| Compound | Space group | System | Theory | Remark | Result |
|---|---|---|---|---|---|
| CuAuIn2Te4 | I-4 | - | r²SCAN | - | energy of formation -0.33 eV per atom |
| In3AlAs2P2 | Cmm2 | - | PBEsol+D3(BJ) | - | volume 24.6 Å³ per atom |
| Mn3ZnO4 | P-43m | - | LDA | not the ground state | energy of formation -1.24 eV per atom |
| BaSr2NiO4 | C2/c | - | HSE06 | - | volume 16.5 Å³ per atom |
| HfPtCuZn | F-43m | at the lattice parameters of TaPtCuZn | optB88-vdW | - | density of states within about 0.2 eV of the Fermi level 0.541 states/eV per atom; mean Fermi velocity 4.860 10⁵ m/s |
| SnSi5 | I-4m2 | uniaxially strained by -1.5% along [001] | r²SCAN | - | energy relative to the unstrained cell 1.785 meV/atom; uniaxial stress, positive in tension -1.688 GPa |
| Hf2CoN | Cmcm | uniaxially strained by -0.8% along [010] | PBEsol | - | volume 13.5 Å³ per atom |
| HfRu2Si2 | I4/mmm | - | SCAN | - | density of states within about 0.2 eV of the Fermi level 0.302 states/eV per atom |